Computed values

compound & symmetry & case & method & conduction-electron plasma energy [eV] \\
\hline
In3 S2 Ta1 & R3m, No. 160 & - & r²SCAN+rVV10, from the optical spectrum & 5.67 \\
Ba2 O4 W1 & I4/mmm, No. 139 & - & r²SCAN, from the optical spectrum & 2.42 \\
Ge1 Te4 Y5 & I4/m, No. 87 & - & r²SCAN+rVV10, from the optical spectrum & 4.13 \\
Ba5 N10 Nb1 Ti2 Zr2 & P4, No. 75 & wavelength: 1550, thickness: 10 & r²SCAN+rVV10, from the optical spectrum & 1.99 \\